Computed values

1. 2H-aluminium nitride, lithium replacing aluminum complexed with boron replacing aluminum, charge -1, spin 1/2, about C1 symmetry, nucleus: Al with 4 N at 1.87 to 1.95 Å, 1.95 Å from the atom with the most spin: HSE06 quadrupole coupling constant CQ(²⁷Al) 5.52 MHz, quadrupolar asymmetry parameter ηQ 0.27, Voronoi spin population of the atom -0.001 electrons, s-orbital spin population in the atom's PAW sphere -0.003 electrons, p contribution to the site's PAW-sphere spin magnetisation -0.005 electrons, integrated d spin density inside the atomic PAW sphere 0.003 electrons
2. alpha-Al2O3 (space group R-3c), C on O's site next to C on O's site, charge -1, spin 1/2, about C1 symmetry, nucleus: Al with 5 O at 1.81 to 2.12 Å and 1 C at 1.99 Å, 1.99 Å from the atom with the most spin: HSE06 quadrupole coupling constant CQ(²⁷Al) -12.5 MHz, quadrupolar asymmetry parameter ηQ 0.69, Voronoi spin population of the atom 0.012 electrons, s-orbital spin population in the atom's PAW sphere 0.002 electrons, p contribution to the site's PAW-sphere spin magnetisation 0.003 electrons, integrated d spin density inside the atomic PAW sphere 0.004 electrons
3. HfO2 (space group Pca21), Al on Hf's site next to F on O's site, charge +1, spin 1/2, on the O site with 3 Hf at a mean 2.10 Å, about C1 symmetry, nucleus: Al with 5 O at 1.88 to 1.98 Å, part of the defect, 1.89 Å from the atom with the most spin: PBEsol on HSE06 geometries (remark: a lower, rearranged state exists; the electron may be partly the host's own) quadrupole coupling constant CQ(²⁷Al) 10.9 MHz, Voronoi spin population of the atom -0.008 electrons
4. 4H-carborundum, boron replacing carbon complexed with aluminum replacing silicon, 4H polytype, charge +1, spin 1/2, on the hexagonal site of Si and the quasi-cubic site of C, about Cs symmetry, nucleus: Al with 3 C at 1.93 Å and 1 B at 2.38 Å, part of the defect, 2.38 Å from the atom with the most spin: r²SCAN on HSE06 geometries (remark: this charge is never the stable one; probably depends on the cell's size; a mean over unlike nuclei or directions) quadrupole coupling constant CQ(²⁷Al) 25.4 MHz, Voronoi spin population of the atom 0.001 electrons